Simulation summary

With DFT (PBEsol), we obtain for Cr3Co4Ge2 [P-3m1] (remark: without LO-TO splitting) an ω<sub>max</sub>(Γ) of 300 cm-1.